Simulation summary

Task: estimate the r2SCAN+rVV10 result for Se_{Al} in YAP (YAlO₃) (1 in 8) (remark: doubtful: it includes the strain energy of another functional's geometry).
Answer: substitutional energy 11.15 eV

Q: What does r2SCAN+rVV10 give for Sb_{Se} (3-fold site) in In₂ZrSe₃ (P2₁/m) (1 in 12)?
A: The substitutional energy is 1.95 eV.

Q: What does MACE-MPA-0 (machine-learned potential) give for Al_{Zn} in Au₇Zn (Fm3̄m) (1 in 4)?
A: The substitutional energy is -0.31 eV.

Q: What does HSE06 hybrid DFT give for Ge substituting for Ga (site 1 of 3) in Sr2Pt3AuGa4 (C222) (1 in 12)?
A: The substitutional energy is 0.21 eV.

Q: What does HSE06 hybrid DFT give for B incorporated on the Zn sublattice in BeZnTe₂ (beryllium zinc telluride) (I4̄2d) (1 in 8) (remark: doubtful: it includes the strain energy of another functional's geometry)?
A: The substitutional energy is 4.05 eV.

Q: What does AM05 give for Pd substituting for Zn in ZnO (F-43m) (1 in 16)?
A: The substitutional energy is 4.35 eV.

Task: estimate the DFT-LDA result for Te_{S} in AgHgSBr (Pmma) (1 in 8) (remark: doubtful: it includes the strain energy of another functional's geometry).
Answer: substitutional energy 0.43 eV

Task: estimate the DFT-LDA result for P substituting for C (site 1 of 4) in Si7C4Ge3 (P1) (1 in 8) (remark: doubtful: it includes the strain energy of another functional's geometry).
Answer: substitutional energy 0.35 eV